Computed values

## Fm-3m Al(111) on P42/mnm ZnF2(110), fit 4
r²SCAN+rVV10 results
remark: this method failed a lab check: work of separation
work per unit area to separate the interface into two free surfaces: 0.647 J/m^2

## BeS(110) (F-43m) on top of InGaZnO4(11-20) (R3m)
r²SCAN+rVV10 results
work per unit area to separate the interface into two free surfaces: 0.986 J/m^2
shortest nearest-neighbor distance across the interface: 1.54 Å
interface dipole potential: 1.39 eV

## P-3m1 Sc2C(0001) on P-6c2 BaTiSi3O9(0001)
r²SCAN+rVV10 results
shortest nearest-neighbor distance across the interface: 2.10 Å
interface dipole potential: 0.463 eV

## Y(0001)/YOF(0001) (rhombohedral oxyfluoride type)
r²SCAN+rVV10 results
interfacial separation: 2.26 Å

## R-3m Ti8C5(01-12) on Fm-3m SrS(100)
r²SCAN+rVV10 results
shortest nearest-neighbor distance across the interface: 2.52 Å
interface dipole potential: 1.59 eV

## IrO2(100) (P4_2/mnm) on top of YScO3(001) (Pnma), fit 2
r²SCAN+rVV10 results
remark: this method failed a lab check: work of separation
work per unit area to separate the interface into two free surfaces: 3.54 J/m^2

## P63/mmc La(0001) on P63/mmc CuS(0001)
r²SCAN+rVV10 results
work per unit area to separate the interface into two free surfaces: 4.56 J/m^2
shortest nearest-neighbor distance across the interface: 2.83 Å
work function of La minus that of CuS: -0.378 eV

## NbN(100) (Fm-3m) on top of MoSi2(001) (I4/mmm)
r²SCAN+rVV10 results
work per unit area to separate the interface into two free surfaces: 3.39 J/m^2
shortest nearest-neighbor distance across the interface: 1.79 Å
work function of NbN minus that of MoSi2: -1.37 eV

## film of Al2O3(01-12) (R-3c) on TiO2(100) (P4_2/mnm)
r²SCAN+rVV10 with HSE06 band edges results
valence band lineup (Al2O3 measured from TiO2): -0.564 eV
conduction band lineup (Al2O3 measured from TiO2): 4.26 eV

## GaAs(100) (F-43m) on top of Al2O3(100) (C2/m)
r²SCAN+rVV10 results
work per unit area to separate the interface into two free surfaces: 0.507 J/m^2
shortest nearest-neighbor distance across the interface: 2.12 Å
interface dipole potential: 0.988 eV

## Mo(110)/La-terminated La2SiO5(010) (X1 oxyorthosilicate type)
r²SCAN+rVV10 results
interfacial separation: 1.91 Å

## CdF2(110) (Fm-3m) covered by Nb3Pt(110) (Pm-3n), fit 2
r²SCAN+rVV10 with HSE06 band edges results
remark: this method failed a lab check: a barrier's change between two metals on one substrate
n-type barrier height: -0.0718 eV
p-type barrier height: 5.30 eV